Compound	Space group	System	Functional	Strain energy E_s [meV per atom]	Half-trace of the in-plane stress tensor (compression negative) [GPa]
Cd5MgS3Se3	P3m1	-1.5% biaxial strain in the (0001) plane, other dimensions held	PET-OMAD-S (machine-learned potential)	4.657	-1.968